Simulation summary

Q: What does r²SCAN0 give for Ge3C4 (C2/m)?
A: The calculated band-gap energy is 2.35 eV.